First-principles data

[HSE06 hybrid DFT] Li2CdGeSe2Te2 (Fmm2), +1% biaxial strain in the (010) plane: a-axis lattice constant = 8.482 angstrom, lattice parameter b = 8.672 angstrom, lattice constant c = 12.22 angstrom, density = 4.522 g/cm^3, mean nearest-neighbour (NN) spacing = 2.522 angstrom, smallest first-neighbour distance of cadmium = 2.750 angstrom
[r2SCAN meta-GGA] gallium monoxide (GaO) (Immm), P = 2 GPa: a-axis lattice constant = 3.270 angstrom, lattice parameter b = 3.950 angstrom, lattice constant c = 8.188 angstrom, density = 5.382 g/cm^3, mean nearest-neighbour (NN) spacing = 1.947 angstrom, smallest first-neighbour distance of oxygen = 1.947 angstrom